{"formula": "Ca/Zr co-doped rocksalt GaN with 12.5% Ca and 12.5% Zr on the cation sites", "case": "stress-free, one quasi-random Ga36Ca6Zr6N48 cell", "xc": "r²SCAN+rVV10", "remark": "not checked against measurements", "lattice parameter a [Å]": 4.457}
{"formula": "Al0.75Sc0.25N (wurtzite), Zr content 6.25% of cation sites, compensating cation vacancies 2.08% of cation sites", "case": "(0001) film at -2% biaxial strain, one quasi-random Al32Sc12Zr3N48 cell", "xc": "r²SCAN", "remark": "not checked against measurements", "lattice parameter a [Å]": 3.213, "c-axis lattice parameter [Å]": 5.058}
{"formula": "zinc blende AlN with Zn on 16.7% of the cation sites and Ti on 16.7% of the cation sites", "case": "stress-free, one quasi-random Al32Zn8Ti8N48 cell", "xc": "LDA", "remark": "not checked against measurements", "lattice parameter a [Å]": 4.402}
{"formula": "rock-salt phase of AlN containing 6.25 at.% Be (cation basis) with a compensating N-site vacancy fraction of 2.08%", "case": "stress-free, one quasi-random Al45Be3N47 cell", "xc": "r²SCAN", "remark": "not checked against measurements", "lattice parameter a [Å]": 4.034}
{"formula": "wurtzite AlN with Gd on 41.7% of the cation sites", "case": "stress-free, one quasi-random Al28Gd20N48 cell", "xc": "r²SCAN", "remark": "not checked against measurements", "lattice parameter a [Å]": 3.425, "c-axis lattice parameter [Å]": 5.309}
{"formula": "Mg/Si co-substituted GaN in the layered hexagonal phase, kept flat, with cation-site fractions of 8.33% and 8.33%, respectively", "case": "stress-free, one quasi-random Ga40Mg4Si4N48 cell", "xc": "r²SCAN+rVV10", "remark": "not checked against measurements", "lattice parameter a [Å]": 3.307, "c-axis lattice parameter [Å]": 4.598}
{"formula": "magnesium-doped wurtzite ZnO (16.7% of cation sites)", "case": "(0001) film at -3% biaxial strain, one quasi-random Zn40Mg8O48 cell", "xc": "r²SCAN", "remark": "not checked against measurements", "lattice parameter a [Å]": 3.144, "c-axis lattice parameter [Å]": 5.347}
{"formula": "B-substituted polar orthorhombic ZrO2 with B on 6.25% of cation sites and 1.56% of the O sites vacant to compensate it", "case": "stress-free, one quasi-random Zr30B2O63 cell", "xc": "HSE", "remark": "not checked against measurements", "lattice parameter a [Å]": 5.263, "lattice parameter b [Å]": 5.045, "c-axis lattice parameter [Å]": 5.089}
{"formula": "perovskite-type SrTiO3", "case": "(110) film at -3% biaxial strain, space group Imma, pseudocubic axes a ≤ b", "xc": "LDA", "remark": "not checked against measurements", "lattice parameter a [Å]": 3.842, "b [Å]": 3.842, "c-axis lattice constant [Å]": 3.738, "formula unit volume Vfu [Å³]": 55.08, "⟨B–X–B⟩ angle (B = octahedral cation, X = bridging anion) [deg]": 166.7, "maximum deviation of the cell angles from 90° [deg]": 3.0}
{"formula": "polar Pca2₁ HfO2 with cation-site fractions of 3.12% Y and 3.12% Nb", "case": "stress-free, one quasi-random Hf30YNbO64 cell", "xc": "r²SCAN", "remark": "not checked against measurements", "lattice parameter a [Å]": 5.254, "lattice parameter b [Å]": 5.036, "c-axis lattice parameter [Å]": 5.066}
{"formula": "Sr-Hf co-doped wurtzite AlN with 8.33% Sr and 8.33% Hf on the cation sites", "case": "stress-free, one quasi-random Al40Sr4Hf4N48 cell", "xc": "GGA-PBEsol", "remark": "not checked against measurements", "lattice parameter a [Å]": 3.222, "c-axis lattice parameter [Å]": 5.089}
{"formula": "NaCl-type SrO–BaO superlattice with (001) orientation", "case": "1 and 1 cation planes in turn, stress-free, space group P4mm, pseudocubic axes a ≤ b", "xc": "LDA", "remark": "not checked against measurements", "lattice parameter a [Å]": 5.240, "b [Å]": 5.240, "c-axis lattice constant [Å]": 5.354, "formula unit volume Vfu [Å³]": 36.74}
{"formula": "Mg-doped zinc-blende ZnO (75% of cations replaced)", "case": "stress-free, one quasi-random Mg36Zn12O48 cell", "xc": "LDA", "remark": "not checked against measurements", "lattice parameter a [Å]": 4.510}
{"formula": "polar orthorhombic (Pca21) Hf0.5Zr0.5O2 with C on 3.12% of the cation sites", "case": "stress-free, one quasi-random Zr16Hf15CO64 cell", "xc": "LDA", "remark": "not checked against measurements", "lattice parameter a [Å]": 5.196, "lattice parameter b [Å]": 5.002, "c-axis lattice parameter [Å]": 5.018}
{"formula": "compositionally disordered face-centered cubic Ag0.75Zn0.25", "xc": "r²SCAN", "lattice parameter a [Å]": 4.041, "average Ag-Ag nearest-neighbor distance [Å]": 2.883, "⟨d(Ag-Zn)⟩ [Å]": 2.821, "average Zn-Zn nearest-neighbor distance [Å]": 2.869}
{"formula": "B3-type AlN with cation-site occupancies of 33.3% Mg and 16.7% V", "case": "stress-free, one quasi-random Al24Mg16V8N48 cell", "xc": "GGA-PBEsol", "remark": "not checked against measurements", "lattice parameter a [Å]": 4.494}